formula; space group; method; remark; energy of formation [eV per atom]
TiTa₃Co₈; P4̄m2; DFT-PBE; doubtful: it includes the strain energy of another functional's geometry; -0.22
TaW₄; C2/m; PET-OMat-S (machine-learned potential); -; -0.06